Formula	Symmetry	Functional	Result
MgRu6Si5	Immm	r2SCAN meta-GGA	real part of the dielectric constant at a wavelength of 633 nm 9.3; Im(ε) at 633 nm 7.0
VO2F	Cc	r²SCAN + spin-orbit coupling	spin splitting ΔEVB 4 meV; conduction-electron spin splitting 0.00 meV
La2Co	No. 2	r2SCAN meta-GGA	formation enthalpy 0.0 eV/atom
V4InSnC2	No. 187	r2SCAN meta-GGA	carbon electric field gradient (Vzz) 0.19 ×10²¹ V/m²; (Vxx − Vyy)/Vzz at the C site 0.08
Rb3NaIrO4	No. 15	r²SCAN shifted to the HSE06 gap	long-wavelength refractive index 1.84; high-frequency relative permittivity 3.39; optical constant n at 589 nm 1.93; birefringence Δn at long wavelengths 0.223; refractive-index anisotropy at 589 nm 0.289; threshold energy for direct absorption of 1 per micrometer 2.54 eV
NbMnCoPt	No. 47	r2SCAN meta-GGA	DOS(EF) (with SOC) 0.59 per eV per atom; spin-orbit-corrected cohesive energy E_coh 5.17 eV/atom
CaHf2WO8	No. 65	r2SCAN meta-GGA	elastic stiffness C11 445 GPa; elastic stiffness C12 26.1 GPa; elastic stiffness C13 138 GPa; elastic stiffness C22 381 GPa; elastic stiffness C23 112 GPa; elastic stiffness C33 403 GPa
K6NbAs4	No. 186	r²SCAN+rVV10	theoretical band gap of the insulating spin channel 1.52 eV
LaMg2AuIn	No. 107	r2SCAN meta-GGA	formation enthalpy -0.6 eV/atom
Mg3MnO2(BO3)2	No. 12	r²SCAN+U	average manganese spin moment with its induced spin polarisation included 3 μ_B
Zr5CoBi3	P63/mcm	r2SCAN meta-GGA	largest sphere-integrated spin magnetisation 1.26 μ_B; energy of the lowest competing magnetic order relative to the lowest altermagnetic order -15 meV per magnetic atom
Ni4Cu5	No. 139	r2SCAN meta-GGA	CIELAB lightness L* 82; CIELAB red-green coordinate a* 2; b* (CIELAB color) 2; colour coordinate C* (CIELAB) 3
C16H8Br2N2	Cc	r2SCAN meta-GGA	r2SCAN Eg w/o SOC 2.30 eV
LaAuS2	No. 12	r²SCAN+rVV10	elastic stiffness C11 71.1 GPa; elastic stiffness C12 41.8 GPa; elastic stiffness C13 40.7 GPa; elastic stiffness C22 78.9 GPa; elastic stiffness C23 52.8 GPa; elastic stiffness C33 88.9 GPa
Ni3B	No. 11	r2SCAN meta-GGA	elastic stiffness C44 148 GPa; elastic stiffness C55 74.3 GPa; elastic stiffness C66 62.5 GPa; elastic stiffness C15 1.4 GPa; elastic stiffness C25 4.9 GPa; elastic stiffness C35 -14.4 GPa
CaPdAs	No. 62	r2SCAN meta-GGA	interband contribution to ε2 at 3 eV 9.2; interband contribution to ε2 at 5 eV 6.9
BaHfGe2O7	No. 5	r2SCAN meta-GGA	number of electrons in occupied 4p states per Ge atom 1.0; occupied Ge 4p band centre relative to the VBM -3.88 eV; number of electrons in occupied 2p states per O atom 5.1; occupied O 2p band centre relative to the VBM -2.09 eV
CsMnSb	No. 129	HSE06 hybrid DFT	theoretical Eg 1.4 eV
Te2Se	No. 160	r²SCAN shifted to the HSE06 gap + spin-orbit coupling	long-wavelength refractive index 5.20; high-frequency relative permittivity 27.0; optical constant n at 589 nm 5.87; birefringence Δn at long wavelengths 0.641; refractive-index anisotropy at 589 nm 1.376; threshold energy for direct absorption of 1 per micrometer 0.70 eV
TaVPd6	P4/mmm	r2SCAN meta-GGA	number of electrons in occupied 5d states per Ta atom 3.6; barycentre of the filled part of the Ta 5d band referenced to the Fermi energy -3.61 eV; number of electrons in occupied 3d states per V atom 3.7; barycentre of the filled part of the V 3d band referenced to the Fermi energy -1.69 eV; number of electrons in occupied 4d states per Pd atom 9.3; barycentre of the filled part of the Pd 4d band referenced to the Fermi energy -3.45 eV
La8NiRuRh2	No. 10	r2SCAN meta-GGA	formation enthalpy -0.4 eV/atom
NiPd2AuAl4	No. 166	r2SCAN meta-GGA	DOS at EF 0.27 per eV per atom
NaRaBS3	No. 12	r2SCAN meta-GGA	number of electrons in occupied 2p states per B atom 2.3; number of electrons in occupied 3p states per S atom 4.9; occupied S 3p band centre relative to the VBM -2.01 eV
C26H38CuN4O8	No. 1	r²SCAN+rVV10	mean Bader basin volume V_Bader of N 10.6 Å3; mean Bader basin volume V_Bader of H 6.6 Å3; mean Bader basin volume V_Bader of Cu 10.2 Å3; mean Bader basin volume V_Bader of C 8.2 Å3; mean Bader basin volume V_Bader of O 16.6 Å3
Sc4AsS2	No. 63	r2SCAN meta-GGA	shear modulus 50.3 GPa; tensile modulus 129 GPa; Poisson ratio (ν) 0.28; theoretical density 3.94 g/cc; K 97.7 GPa; universal anisotropy index A^U 0.40
TlSrInF6	No. 74	r²SCAN + spin-orbit coupling	spin splitting ΔEVB 0.00 meV; coefficient α of the SOC-induced valence-band spin splitting 0.00 eV Å; conduction-electron spin splitting 0.00 meV; spin-splitting strength α in the conduction band 0.00 eV Å
Mn2Ru4GaGe	R-3m	r2SCAN meta-GGA	K0 231 GPa
Sr2Pt2Ga	Immm	r2SCAN meta-GGA	interband contribution to ε2 at 3 eV 8.3; interband contribution to ε2 at 5 eV 5.6
AgMg5S6	No. 12	r2SCAN meta-GGA	mean interband ε″ (800–2500 nm) 4.8
La2MnPd3Sb4	No. 115	r2SCAN meta-GGA	Mn-site μ_spin magnitude (incl. SOC) 4.00 μ_B
C11H15N3O6	P-1	r²SCAN+rVV10	volume per atom 9 A^3/atom
MgNi4Ga8	No. 139	r2SCAN meta-GGA	number of electrons in occupied 3d states per Ni atom 8.9; barycentre of the filled part of the Ni 3d band referenced to the Fermi energy -2.36 eV; number of electrons in occupied 4s states per Ga atom 1.1; barycentre of the filled part of the Ga 4s band referenced to the Fermi energy -7.23 eV; number of electrons in occupied 4p states per Ga atom 2.3; barycentre of the filled part of the Ga 4p band referenced to the Fermi energy -4.57 eV